Computed values

[rev-vdW-DF2] outward migration of oxygen at the Al/Ni-terminated (110) surface of NiAl, the most weakly bound atom of an adsorbed layer of 5.7 O atoms/nm² (4 per cell), with the others left on the surface, from its most stable site up to 2.15 Å deep to that on the surface (remark: not checked against measurements; the saddle leads to a state with another adatom moved; not the effective barrier, as the route passes a lower minimum that would trap the atom): energy of the saddle point relative to the starting site (without zero-point energy) = 0.49 eV
[transition-state theory with Eckart tunneling on r2SCAN-D4//ωB97X-D3(BJ)] PtCl2(CO)2 + HBr → PtHBrCl2(CO)2 (gas phase, oxidative addition) (remark: the same calculation in ωB97M-V missed its lab check on rates; may be far slower at low pressure): log10 of the rate constant in cm³ molecule⁻¹ s⁻¹ (100 °C, high-pressure limit) = -35.3, log10 of the rate constant in cm³ molecule⁻¹ s⁻¹ (200 °C, high-pressure limit) = -30.6, log10 of the rate constant in cm³ molecule⁻¹ s⁻¹ (300 °C, high-pressure limit) = -27.6, log10 of the rate constant in cm³ molecule⁻¹ s⁻¹ (400 °C, high-pressure limit) = -25.5
[transition-state theory on PBEsol with r2SCAN+rVV10's prefactor] single Co adatom on the Ru(0001) surface alloy with 25 at.% Ti in the outermost layer (remark: not checked against measurements; the added element's arrangement is assumed): rate per path of hopping in the easiest direction (25 °C) = 14 s⁻¹, rate per path of hopping in the easiest direction (100 °C) = 2700 s⁻¹, rate per path of hopping in the easiest direction (250 °C) = 1.1e+06 s⁻¹, rate per path of hopping in the easiest direction (400 °C) = 3.2e+07 s⁻¹
[r2SCAN+rVV10] otherwise uncovered (10-10) surface of GaN, reaction NH3(g) + CH3* → NH2* + CH4(g) (exchange with a surface group; the molecule's H atom bonds to the surface group's C atom, and the rest of the molecule stays on the surface) at a surface Ga atom, a neighbouring N bears H, 1.32 nm² cell (remark: the saddle covers only a later part of the step): H-C distance at the transition state (a bond that the reaction forms) = 1.32 Å, N-H distance at the transition state (a bond that the reaction breaks) = 1.45 Å, Ga-C distance at the transition state (a bond that the reaction breaks) = 3.85 Å, lower bound on the transition state's imaginary frequency = 1113 cm-1
[PBEsol ΔSCF on r2SCAN+rVV10 geometries] bare In0.5Ga0.5As(110), Br atom (bonded to In of the surface) of reacted HBr (split into Br (on In) and H (on As)), coverage 0.69 per nm² (remark: its lab check passed, but had no case like this; the alloy is an ordered stand-in; other products may be lower): core-level Br 3d5/2 binding energy (from the vacuum level of the adsorbate-free surface, calibrated to one measured line) = 72.90 eV
[PBEsol on rescaled r2SCAN geometries] hexagonal MoP [P-6m2], free-standing 2.05 nm diameter [0001] nanowire, 73 atoms per repeat, as Mo37P36 (remark: not checked against measurements): excess energy over the bulk crystal (0 K, surplus atoms referred to Mo metal) = 0.444 eV/atom, excess energy per nominal surface area (0 K, surplus atoms referred to Mo metal) = 2.57 J/m²
[PBEsol] a 5-atom Cu cluster on α-cristobalite SiO2(101) with 4.9 single silanols per nm², lowest form found, unreacted with the surface (remark: the same calculation in r2SCAN+rVV10 missed its lab check; may include a change of the surface itself; the intact adatom is only metastable; the flat form isn't level): binding energy per atom against isolated adatoms (positive if bound) = 1.54 eV, energy to detach one atom as an isolated adatom = 1.83 eV
[r2SCAN on r2SCAN+rVV10 geometries] hydroxylated β-Ga2O3(010), with 5.8 terminal OH and 5.8 bridging OH per nm², C atom (in C2F3O2; bonded to 2 O and C) of the adsorbed product of the step OH* + CF3COOH → O2CCF3* + H2O, coverage 0.73 per nm² (remark: the product may have lower forms): Bader charge of C (ground state) = 1.71 e
[LAK on r2SCAN geometries] MgZnO2, Pmc2₁ phase, with 12.5% of Mg replaced by W (2.6 × 10^21 cm^-3), ordered alloy, periodic array of neutral dopants, at the undoped r2SCAN lattice, no spin-orbit coupling (remark: not checked against measurements): theoretical band gap of the undoped host = 2.852 eV
[r2SCAN molecular dynamics] cubic AlSb [F-43m], recoiling Al atom, bonded to 4 Sb, 144-atom cell at 0 K, kicked about 3° off [-1-1-1], 68° from pointing at a bonded neighbour, on a line that passes 2.3 Å from the Sb atom 4.6 Å ahead: greatest kinetic energy of any other atom (after a recoil of 14.3 eV) = 3.4 eV, greatest kinetic energy of any other atom (after a recoil of 17.2 eV) = 5.0 eV, greatest kinetic energy of any other atom (after a recoil of 20.6 eV) = 6.9 eV, greatest kinetic energy of any other atom (after a recoil of 22.6 eV) = 8.1 eV, greatest kinetic energy of any other atom (after a recoil of 24.8 eV) = 9.4 eV
[ωB97M-V//r2SCAN+rVV10] amorphous HfO2 with 6.7 F per nm², with adsorbed SiF4, coverage 0.84 per nm², intact (remark: not checked against measurements; one small patch, and a learned potential made the glass; the surface is metastable, as it has a lower form; a bond of the surface opens): adsorption energy (negative if bound) = -1.09 eV
[r2SCAN+rVV10//rev-vdW-DF2] H abstraction from CH3CH2OH* forming CH3CH2O* and H* on Rh(111) functionalized with 1.9 acac per nm², 1.57 nm² cell, acac: acetylacetonate (remark: the same calculation in rev-vdW-DF2 missed its lab check on clean surfaces' barriers; the barrier may be too high, as the path starts above the reactants' lowest state; any barrier to entering the layer is left out; the slab's lower magnetic state isn't used): energy of the transition state relative to the gas-phase reactant = -0.07 eV
[r2SCAN + T-matrix and Boltzmann transport] zinc-blende InAs, substitutional Pb on the In site, charge +1, no free-carrier scattering (remark: this method missed its lab check on dopants that give free carriers; the defect's scattering is probably a little low; the host's gap nearly or wholly closes in this functional): threshold defect concentration (lowering the lattice thermal conductivity at 300 K by 10%) = 1.7e+19 cm⁻³, threshold defect concentration (lowering the lattice thermal conductivity at 300 K by 50%) = 3.4e+20 cm⁻³
[DLPNO-CCSD(T)/CBS//B3LYP-D4 plus ωB97M-V/SMD solvation] aqueous cleavage of the Si-Si bond of Si(OH)3-SiH2BH3⁻ (a cluster model of boron-doped silicon) by water, 3 further explicit waters, in pure water, associative path (remark: this method missed its lab check): Gibbs energy barrier at 25 °C (largest rise from the reactants or any minimum reached first) = 169.5 kJ/mol, log10 of the Eyring rate per bond in s⁻¹ (25 °C, in pure water) = -16.9
[HSE06] monoclinic Al7BN8 [Cm], substitutional Re on the Al site, an ordered alloy, on the 4b site with 4 N neighbours at a mean 1.90 Å: distance from the Re atom to its nearest neighbour, N (charge +1) = 1.94 Å, displacement of the Re atom from the lattice site (charge +1) = 0.21 Å, distance from the Re atom to its nearest neighbour, N (charge 0) = 1.94 Å, displacement of the Re atom from the lattice site (charge 0) = 0.34 Å, distance from the Re atom to its nearest neighbour, N (charge -1) = 2.06 Å, displacement of the Re atom from the lattice site (charge -1) = 0.32 Å
[r2SCAN] CdS:Cl (wurtzite, P6₃mc) with Cl replacing 1.39% of the S atoms (2.8×10²⁰ cm⁻³), periodic array of neutral dopants, at the undoped r2SCAN+rVV10 lattice (remark: the same calculation in HSE06 missed its lab check): change from spin-orbit coupling in the optical effective mass (undoped host with as many electrons in rigid bands) = 0.0 %
[r2SCAN] an O vacancy with 2 La in place of 2 Hf beside it near the interface of monoclinic HfO2(001) on amorphous SiO2, 0.2 Å into the monoclinic HfO2 from interface 1 (remark: one site in one model; one charge is only metastable; the defect moves or rebonds away from this site; the same calculation in HSE06 missed its lab check): transition level above valence band of monoclinic HfO2 (0/-1) = 4.86 eV
[LC-ωPBE-D3(BJ)/SMD//B3LYP-D4] the aqueous reaction HF + TiF3(OSi(OH)3) → Si(OH)4 + TiF4, undissociated molecules at 1 mol/L in pure water, no explicit solvent (remark: checked against only a few measurements; the continuum hydrates HF too weakly): Gibbs energy of reaction at 25 °C = -28.6 kJ/mol
[harmonic transition-state theory on r2SCAN+rVV10//rev-vdW-DF2] reaction MoCp(CO)(NO)* → MoCp(NO)* + CO* on Mo(321) (remark: the same calculation in rev-vdW-DF2 missed its lab check on barriers): log10 of the forward rate constant in s⁻¹ (200 °C) = 5.8, log10 of the forward rate constant in s⁻¹ (300 °C) = 7.1, log10 of the backward rate constant in s⁻¹ (300 °C, per site at unit coverages) = 6.7
[binary-encounter-Bethe (BEB) theory on G0W0 levels//ωB97X-D3(BJ)] gaseous InCl2(hmds), name: (bis(trimethylsilyl)amido)dichloroindium (remark: not checked against measurements): electron-impact ionization rate coefficient (Maxwellian electrons, kT = 2 eV) = 7.7e-16 m³/s, electron-impact ionization rate coefficient (Maxwellian electrons, kT = 3 eV) = 7.1e-15 m³/s, electron-impact ionization rate coefficient (Maxwellian electrons, kT = 5 eV) = 5e-14 m³/s, electron-impact ionization rate coefficient (Maxwellian electrons, kT = 10 eV) = 2.7e-13 m³/s
[r2SCAN] indium zinc oxide (amorphous, 2 In per 1 Zn), In atom (bonded to 5 O and 1 H; to 6 O without the defect; 1.99 Å from the defect) at an O vacancy holding two H (charge 0; as two H on metals; the missing O was bonded to 4 In; nearest metals In at 1.9 Å, In at 2.1 Å, In at 2.4 Å, In at 2.6 Å and In at 3.4 Å) (remark: not checked against measurements; a learned potential made the glass; with the core hole its sign may differ): initial-state In 1s binding-energy shift (relative to its element's mean in the defect-free film) = -0.36 eV, initial-state In 1s binding-energy shift (relative to the same atom without the defect) = 0.40 eV
[a collision-limit estimate on CCSD(T)//PBE0-D3(BJ)] gas-phase reaction VCl2 → VCl + Cl (remark: not checked against measurements; the program warned about an electronic state; a large T1 diagnostic): log10 of an upper bound on the high-pressure rate constant in s⁻¹ (200 °C) = -36.0, log10 of an upper bound on the high-pressure rate constant in s⁻¹ (300 °C) = -26.8, log10 of an upper bound on the high-pressure rate constant in s⁻¹ (400 °C) = -20.3
[r2SCAN+rVV10] clean Si(100)-p(2×2) with buckled dimers, band of the antisymmetric deformation of CH3 bonded to C (mixed with the antisymmetric deformation of CH3 bonded to N; scissor of CH2 bonded to C and N; 8 modes per cell) at the reacting site after the step Hf(NEtMe)4 → Hf(NEtMe)3* + NEtMe*, 1.2 nm² cell (remark: not checked against measurements; the product may have lower forms): infrared intensity (per cell, field normal to the surface) = 1.4 km/mol
[r2SCAN+rVV10//rev-vdW-DF2] the reaction AlH(CH3)2* → AlH(CH3)* + CH3* on Al-terminated RuAl(100) precovered with 1.9 tmm per nm², 1.07 nm² cell, tmm: trimethylenemethane (remark: the same calculation in rev-vdW-DF2 missed its lab check on clean surfaces' barriers): activation barrier from the adsorbed reactant = 1.21 eV, reverse activation barrier from the separately adsorbed products = 0.75 eV, energy of the transition state relative to the gas-phase reactant = -1.04 eV, energy of the transition state less that on the clean surface, both relative to the gas = 0.38 eV
[HSE06] 4H-SiC [P63mc], Be on Si's site next to N on C's site, 4H polytype, charge 0, spin 1/2, on the hexagonal site of C and the hexagonal site of Si, about Cs symmetry, nucleus: Si with 4 C at 1.86 to 1.91 Å, 1.86 Å from the atom with the most spin, mean of 2 alike: net spin on the atom (in its Voronoi cell) = 0.007 electrons, net s spin on the atom (in its PAW sphere) = -0.003 electrons, net p spin on the atom (in its PAW sphere) = -0.004 electrons, net d spin on the atom (in its PAW sphere) = 0.009 electrons
[r2SCAN+rVV10] polar orthorhombic (Pca21) Hf0.5Zr0.5O2 with Ga on 3.12% of the cation sites and P on 3.12% of the cation sites, stress-free, one quasi-random Hf15Zr15GaPO64 cell, single domain, axis 1 the long one and 3 along the polarization as counted from fluorite: clamped-ion piezoelectric constant e33 = 0.57 C/m², internal-strain part of the piezoelectric constant e33 = -2.11 C/m², clamped-ion elastic constant C33 = 439 GPa
[PBEsol on r2SCAN geometries] an extra Co atom in amorphous GeO2, mean over cells' lowest sites (remark: not checked against measurements; a learned potential made the glass): transition level above valence band (+2/+1) = 1.80 eV, transition level above valence band (+1/0) = 1.99 eV
[HSE06 on r2SCAN geometries] low-density a-InGaZnO4 (ρ = 5.53 g/cm³), O atom (bonded to 1 In, 1 Ga and 1 Zn; 2.83 Å from the defect) (the lower in coupling of 2 such) at an O vacancy holding two H (charge 0; as two H on metals; the missing O was bonded to 3 In and 1 Ga; nearest metals Ga at 1.9 Å, In at 2.3 Å, In at 2.4 Å, In at 2.8 Å and Zn at 3.3 Å) (remark: such values missed their lab check; a learned potential made the glass; includes a lasting rearrangement of the glass; the sign means little, as η is near 1): quadrupole coupling C_Q of ¹⁷O = -5.03 MHz
[r2SCAN] β-Si3N4, substitutional C on the Si site, net spin 1 μB at charge -1 and 0 μB at charge -2 (remark: one charge is never the lowest (negative U); such barriers missed their lab check, and real ones can be far lower): classical capture barrier from the configuration-coordinate curves (electron capture at charge -1) = 0.02 eV, Marcus capture barrier (electron capture at charge -1) = 0.02 eV, Marcus capture barrier (hole capture at charge -2) = 0.48 eV
[PBEsol] tetragonal HfO2:La,Nb (P42/nmc, 6.25% La and 6.25% Nb relative to all cations), clamped to the polar phase's (001) plane at -2% biaxial strain, in its own lowest orientation, one quasi-random Hf28La2Nb2O64 cell (remark: the same calculation in r2SCAN+rVV10 missed its lab check; the tetragonal cell is distorted, and is tetragonal only on average): energy relative to the polar Pca21 film = 14.8 meV per formula unit
[r2SCAN] hexagonal Hf [P6_3/mmc], K on a lattice site (remark: not checked against measurements): solution energy (against bulk K) = 3.91 eV
[PBEsol ΔSCF on HSE06 geometries] Si3N4 on polar-face GaN, N atom (bonded to 3 Si at 1.79 to 1.82 Å; 2.3 Å from the defect's centre; 4.8 Å into the amorphous Si3N4 from the interface at the Ga face (0001) of GaN) at an N vacancy (charge +1; 3.7 Å into the amorphous Si3N4 from the interface at the Ga face (0001) of GaN) in a stack (remark: atoms' shifts narrowly missed their lab check; one small model of the interface; includes a wider rearrangement of the stack; a lower structure may be missing): core-level N 1s binding-energy shift (relative to the same atom without the defect) = 0.53 eV, initial-state part of the N 1s shift (relative to the same atom without the defect) = 0.66 eV, final-state (screening) part of the N 1s shift (relative to the same atom without the defect) = -0.13 eV